Calculated properties

When a defect pair of C incorporated on the O sublattice and Y incorporated on the Hf sublattice in baddeleyite-type hafnium oxide (charge +2, spin 1/2, on the O site with 3 Hf at a mean 2.08 Å, about C1 symmetry, nucleus: O with 1 C at 1.41 Å and 3 Hf at 2.22 to 2.52 Å, 1.41 Å from the atom with the most spin) is calculated with DD-PBE0 on HSE06 geometries, the isotropic part of the ¹⁷O hyperfine tensor is -8.83 MHz, the electron–nuclear dipolar coupling constant T for ¹⁷O (A∥ = A_iso + 2T) is -14.3 MHz, the e²qQ/h for ¹⁷O is -7.69 MHz and the net spin within the atom's Voronoi cell is 0.088 electrons.
When Mn on Al's site in alpha-Al2O3 in R-3c (charge +1, spin 3/2, about C3 symmetry, nucleus: O with 3 Al at 1.88 to 2.02 Å and 1 Mn at 1.92 Å, 1.92 Å from the atom with the most spin, mean of 3 alike) is calculated with PBEsol on HSE06 geometries, the isotropic part of the ¹⁷O hyperfine tensor is -0.24 MHz, the electron–nuclear dipolar coupling constant T for ¹⁷O (A∥ = A_iso + 2T) is 2.12 MHz and the net spin within the atom's Voronoi cell is 0.011 electrons.